Computed values

When KDyTe2 [R-3m] is calculated with r2SCAN+rVV10, the atomic volume is 34.7 Å3/atom.
We ran HSE06+D3 on Y₂SeS₂ [#62] and found that its atomic volume is 21.3 Å3/atom.